Calculated properties

At the DFT (r2SCAN) level, monoclinic InRb2Ge4As7 (space group Cm) (remark: without scattering by electrons) shows an average lattice thermal conductivity κL at 300 K without isotope scattering (Boltzmann transport equation, r2SCAN) of 1.35 W m⁻¹ K⁻¹.
At the r2SCAN+rVV10 level, rhombohedral Bi10Te3 (space group R-3m) (remark: without scattering by electrons; metallic, and in good metals electrons carry most of the heat; the lattice part leaves out scattering by electrons, so may be too high) shows an average lattice thermal conductivity κL at 300 K without isotope scattering (Boltzmann transport equation, r2SCAN) of 1.57 W m⁻¹ K⁻¹.